At the DFT (r2SCAN) level, Sc8CSe4S3 (R-3m) shows a states at the Fermi level per eV per atom of its element (Sc 3d) of 0.66, a states at the Fermi level per eV per atom of its element (C 2p) of 0.039, a states at the Fermi level per eV per atom of its element (Se 4p) of 0.065 and a states at the Fermi level per eV per atom of its element (S 3p) of 0.035.

According to r2SCAN+rVV10, La6GeAs3S2 (C2/m) has a states at the Fermi level per eV per atom of its element (La 5d) of 0.30, a states at the Fermi level per eV per atom of its element (La 4f) of 0.047, a states at the Fermi level per eV per atom of its element (Ge 4s) of 0.001, a states at the Fermi level per eV per atom of its element (Ge 4p) of 0.23, a states at the Fermi level per eV per atom of its element (As 4s) of 0.001 and a states at the Fermi level per eV per atom of its element (As 4p) of 0.068.

At the DFT (r2SCAN) level, Ti6Sn2N (Fm-3m) shows a states at the Fermi level per eV per atom of its element (Ti 3d) of 0.65, a states at the Fermi level per eV per atom of its element (Sn 5s) of 0.004, a states at the Fermi level per eV per atom of its element (Sn 5p) of 0.070 and a states at the Fermi level per eV per atom of its element (N 2p) of 0.024.

According to DFT (r2SCAN), InCo2La (Pmma) has a states at the Fermi level per eV per atom of its element (La 5d) of 0.85, a states at the Fermi level per eV per atom of its element (La 4f) of 0.087, a states at the Fermi level per eV per atom of its element (Co 3d) of 0.57, a states at the Fermi level per eV per atom of its element (In 5s) of 0.058 and a states at the Fermi level per eV per atom of its element (In 5p) of 0.49.

At the DFT (r2SCAN) level, La8Ge5P (I-4) shows a states at the Fermi level per eV per atom of its element (La 5d) of 1.13, a states at the Fermi level per eV per atom of its element (La 4f) of 0.084, a states at the Fermi level per eV per atom of its element (Ge 4s) of 0.009, a states at the Fermi level per eV per atom of its element (Ge 4p) of 0.11 and a states at the Fermi level per eV per atom of its element (P 3p) of 0.059.

At the r2SCAN+rVV10 level, TaTiSe (P4/nmm) shows a states at the Fermi level per eV per atom of its element (Ti 3d) of 0.82, a states at the Fermi level per eV per atom of its element (Ta 5d) of 0.59 and a states at the Fermi level per eV per atom of its element (Se 4p) of 0.090.

At the DFT (r2SCAN) level, Ba3Mg7Al2 (R-3m) shows a states at the Fermi level per eV per atom of its element (Ba 5d) of 1.06 and a states at the Fermi level per eV per atom of its element (Al 3p) of 0.92.

According to DFT (r2SCAN), AlSc2 (P63/mmc) has a states at the Fermi level per eV per atom of its element (Sc 3d) of 1.15 and a states at the Fermi level per eV per atom of its element (Al 3p) of 0.19.